GGA-PBEsol gives a (11-20) film of BaSrPtSi (about 11 Å thick (on the ordered crystal's own axes)) a work function φ of 2.71 eV.
r²SCAN gives the point defect P_N in CaRuBN [P4/nmm] (1 out of 8) a unit-cell parameter a of 3.655 Å, a c-axis lattice parameter of 8.062 Å, an average distance from the impurity site to its closest neighbour of 1.975 Å and a volume change per atom of 4.213 %.
r²SCAN predicts that the point defect V_As⁰ in Rb2NaAsF6 [Fm-3m] (supercell of 40 atoms) has a total spin moment m_s of the cell of 1 μ_B and a maximum spin magnetic moment on a single atom of 0.296 μ_B.
r²SCAN gives Ti3Ag4 [I4/mmm] a unit-cell parameter a of 3.316 Å and a c-axis lattice parameter of 21.49 Å.
MACE-MPA-0 (machine-learned potential) gives MoFe4 [I4/m] a formation energy per atom of 0.07 eV per atom.
N12-SX predicts that the (010) CdZn4Se3Te2 surface [Imm2] (6.3 Å slab) has a calculated E_gap of 2.07 eV.
HSE predicts that the point defect Sb_Ga⁰ (site 2 of 3) in ordered GaAs0.8Sb0.2 [I-4m2] (supercell of 30 atoms) has a calculated width of the largest electronic gap close to E_F of 0.295 eV and a calculated HOMO-LUMO gap of 0.216 eV.
HSE gives the (010) surface of IrIn2BiO8 [Cmmm] (3.5 Å film) (remark: not the ground state) a maximum spin magnetic moment on a single atom of 0.892 μ_B.
HSE gives Cs2RbScF6 [Fm-3m] (remark: doubtful: the cell and its end members may not have kept one structure) a mixing enthalpy with respect to Fm-3m Cs3ScF6 and Fm-3m Rb3ScF6 of -32.54 meV atom⁻¹.
r²SCAN predicts that the (101) surface of Pd3Al [I4/mcm] (8.9 Å film) has a specific surface energy of 1.55 J/m^2.
DD-r²SCANH gives Ge substituting for Al in Ca2Al2Se5 [P-3m1] (1 in 8) a calculated width of the largest electronic gap close to E_F of 0.367 eV and a calculated HOMO-LUMO gap of 0.000 eV.
mBEEF predicts that the (11-20) surface of InAu2SbBi2 [R3m] (9.4 Å film) (remark: doubtful) has a density of states within about 0.2 eV of the Fermi energy of 0.473 states/eV per atom.
GGA-PBEsol predicts that the point defect Co_Si⁰ in GdCo2Si2 [I4/mmm] (supercell of 40 atoms) has a mean radial displacement of the defect's first coordination shell (positive outward) of -0.042 Å and a maximum host-atom displacement of 0.055 Å.
GGA-PBEsol gives ZrAgAl [P-6m2] a formation energy per atom of -0.34 eV per atom.
r²SCAN gives Sr3CaZr4O12 [Pm] a conduction-band effective mass of 0.73 m₀.
HSE06+D3 predicts that a 2D form of GaCl [C2/m] (N = 3 layers) has an EA of 3.67 eV.